DFT results

1. Ta8Ru3Cd (P4/mmm): DFT (r2SCAN) density of states within about 0.4 eV of the Fermi energy 0.793 states/eV per atom
2. cubic Ru₁₂FeMn₃ (Im3̄m): N12 density of states within about 0.4 eV of the Fermi energy 1.133 states/eV per atom, spin polarization near EF 0.67 %, largest local magnetic moment (spin contribution) 1.793 μB
3. La2MnPt3As4 (P-4m2), no spin: hybrid DFT (HSE06) density of states within about 0.4 eV of the Fermi energy 0.314 states/eV per atom
4. tetragonal Co₂ZrGe₃ (I4/mmm), biaxially strained by -3% in the (001) plane: vdW-DF-cx density of states within about 0.4 eV of the Fermi energy 0.685 states/eV per atom
5. rhombohedral IrCo₃Na₄Te₈ (R3̄m): DFT (r2SCAN) density of states within about 0.4 eV of the Fermi energy 0.256 states/eV per atom
6. spinel Ti₂ZnO₄: DFT (PBEsol) density of states within about 0.4 eV of the Fermi energy 0.546 states/eV per atom
7. Nb2NiAl3 (P63/mmc), +2.4% biaxial strain in the (10-10) plane, other dimensions held: DFT (PBEsol) density of states within about 0.4 eV of the Fermi energy 0.532 states/eV per atom, E_strained − E_unstrained 20.02 meV/atom, mean in-plane stress σ∥ (positive = tensile) 8.928 GPa
8. Co2B (Fddd), no spin: DFT (r2SCAN) density of states within about 0.4 eV of the Fermi energy 1.442 states/eV per atom, energy difference ΔE relative to the calculation started from ferromagnetic (FM) order 250.7 meV per Co atom
9. BaNbN2O8 (P-3m1): DFT (PBEsol) density of states within about 0.4 eV of the Fermi energy 0.208 states/eV per atom
10. trigonal W₃NbSSe₇ (P3m1), at p = 3 GPa: LAK density of states within about 0.4 eV of the Fermi energy 0.208 states/eV per atom
11. tetragonal ordered In₂.₅Ga₀.₅Te₄ (I4̄), at p = 2 GPa: DFT-LDA density of states within about 0.4 eV of the Fermi energy 0.269 states/eV per atom
12. triclinic Al₃Sc₂SiGe (P1̄), biaxially strained by +4.5% in the (001) plane: DFT (PBEsol) density of states within about 0.4 eV of the Fermi energy 0.333 states/eV per atom, E_strained − E_unstrained 39.26 meV/atom, mean in-plane stress σ∥ (positive = tensile) 7.297 GPa